formula; symmetry; case; theory; result
K16Hg5Te8; P4/mmm; -; r²SCAN; net magnetic moment 0.00 μB per atom
ZnTaAsO6; P2/m; -; r²SCAN; "density 7.11 g/cm³; cohesive energy 5.26 eV/atom"
Cu15Si8O24I; P1; -; B3LYP; density 4.21 g/cm³
ScNi3Cu2; Cmmm; (110)-oriented surface, ISPIN = 1; r²SCAN; surface energy 1.82 J/m²
InGaO3; Pnma; -; r²SCAN; energy above competing phases 58 meV/atom
LaAu7Zn5; Imm2; -; r²SCAN; net magnetic moment 0.00 μB per atom
SrIr8O20; P-421m; -; r²SCAN; net magnetic moment 0.00 μB per atom
Ti29N35; P-1; -; OFR2; volume 9.9 Å³ per atom